hybrid DFT (HSE06) gives the point defect Se_{S} (3-fold site) in Bi₅S₈ (bismuth sulfide) (F4̄3m) (1/16 substitution) (remark: doubtful: the cell's symmetry or starting geometry may have kept it from a lower structure) a density of states N(E) averaged over approximately E_F ± 0.4 eV of 0.230 states/eV per atom.
r2SCAN+D3(BJ) gives the point defect Hg_{Al} in antiperovskite Y₃AlC (1/8 substitution) a ΔE_sub of 0.07 eV.